Q: What does PBEsol ΔSCF on r2SCAN+rVV10 geometries give for a surface Ga atom (bonded to 4 O, and to N of the adsorbate; 1.9 Å below the adsorbate-free surface's top heavy atom) beside intact adsorbed SiH(NMe2)3 on bare a-InGaZnO4 (surface concentration Γ = 0.86 nm⁻²) (remark: its lab check passed, but had no case like this; one small patch, and a learned potential made the glass; its calibration, in a metal, may not carry over; at best metastable, as a reacted form is lower; a bond of the surface opens)?
A: The Ga 2p3/2 core-electron binding energy (CEBE) from the adsorbate-free substrate's vacuum level on a scale anchored to one measured line is 1122.70 eV.